DFT results

Formula	Symmetry	System	expt.	Theory	Computed bandgap energy [eV]
tetragonal GeSi$_9$	#82	-2.4% biaxial strain in the (001) plane	-	GW (G0W0@PBE)	0.75
hexagonal NbZrN$_2$	#187	+3% biaxial strain in the (0001) plane, other dimensions held	-	r2SCAN meta-GGA	0.00
monoclinic WPtSe$_4$	#10	on the lattice of PtWS4	-	rev-vdW-DF2	0.00
cubic Hf$_4$CN$_3$	#221	at 7.5 GPa	-	RPBE	0.00
monoclinic ScLuSi$_2$O$_7$	#5	+2.4% biaxial strain in the (100) plane	-	DFT (PBE)	4.55
orthorhombic W$_4$V	#69	-	-	r²SCAN+rVV10	0.00
tetragonal SnMgS$_2$	#129	at 4 GPa	-	HSE06@PBE	0.92
cubic Mg$_3$P$_2$	#224	-	Mg3P2 (Ia-3): band gap = 1.6 eV (approximate value)	PBE+D3	1.07
GaAl2P2As	Cm	+3% biaxial strain in the (001) plane	-	DFT (PBE)	1.10
cubic TiBaO$_3$	#221	-	band gap = 3.41 eV (thermal gap from high-temperature equilibrium conductivity (above 600 C), conductivity minimum vs PO2)	HSE06 hybrid DFT	3.18
tetragonal Ni$_2$CoRuSi$_8$	#99	+1% biaxial strain in the (001) plane	-	DFT-LDA	0.00
cubic perovskite ZnKF$_3$	-	-2.4% uniaxial strain along [001]	-	PW91	3.70
trigonal Mo$_2$SSe$_3$	#156	+1.5% shear strain between [1-100] and [11-20]	-	GW (G0W0@PBE)	1.05
CaMg3H8	Immm	-	-	PBE+D3(BJ)	2.74
CaSrTi2O6	Pmm2	-	-	r²SCANh	3.31
tetragonal TiZrSn$_2$O$_6$	#99	at 8 GPa	-	MS2	1.54
hexagonal SnMn$_3$	#194	+1% biaxial strain in the (0001) plane	-	DFT (PBEsol)	0.00
cubic Cs$_2$S	#225	-	-	GW (G0W0@PBE)	3.22
cubic WO$_3$	#221	+2% uniaxial strain along [001]	unstrained WO3 (P21/c): band gap = 2.7 eV	GW (G0W0@LDA)	1.12
tetragonal CuRhLa$_2$Sb$_4$	#115	-	-	DFT (PBE)	0.00
trigonal Zn$_2$HgCdS$_4$	#156	-1% biaxial strain in the (0001) plane	-	PBE+D3	0.68
BaCaTi$_{2}$O$_{6}$	Fm$\bar{3}$m	-	-	PBEsol+U	2.31
monoclinic ZnCd$_2$CaO$_4$	#6	-	-	GLLB-SC	2.27
trigonal ZrSn$_2$S$_6$	#164	on the lattice of Sn2PtS6	-	DFT-LDA	0.37